Simulation summary

With r²SCAN, we obtain for Ni substituting for Al at the (211) twin boundary in θ-CuAl2 (most stable site, one solute atom per 0.74 nm²) a shortest Ni-Al distance from the solute of 2.47 Å, a shortest Ni-Cu distance from the solute of 2.48 Å and a Voronoi volume of the Ni solute of 13.6 Å³.

With r²SCAN, we obtain for Ni at a Sc site of the [1-10] Σ3 (112) symmetric tilt grain boundary in ordered L1_2 Al3Sc (lowest-energy site, one solute atom per 1.64 nm²) a shortest Ni-Al distance from the solute of 2.46 Å and a Voronoi volume of the Ni solute of 14.3 Å³.